Calculations on gaseous Ge(SH) (name: (sulfanyl)germanium) with ωB97X-D3(BJ) yield a Hirshfeld atomic charge of Ge of 0.11 e, a q_Hirshfeld(SH) of -0.11 e, a Hirshfeld spin density on Ge of 0.89 and a Hirshfeld spin population on the sulfanyl ligand of 0.11.

With DFT (r2SCAN), we obtain for a Ga atom (neighbours O at 1.85, 1.89, 2.04 and 2.08 Å; H at 1.63 Å; nearest metal Ga at 3.00 Å; 1.63 Å from the defect) at an O vacancy holding one H (charge -1; as H on metal; the missing O was bonded to 2 In and 2 Ga; nearest metals Ga at 1.9 Å, Ga at 2.4 Å, In at 2.5 Å, In at 2.6 Å and In at 2.7 Å) in amorphous In-Ga oxide (In:Ga = 1:2) (remark: such values missed their lab check; a learned potential made the glass; metals trap two of the electrons, and in HSE06 such forms are almost never as stable as charge +1) a ⁷¹Ga QCC (C_Q) of -20.2 MHz and an EFG asymmetry parameter η of 0.44.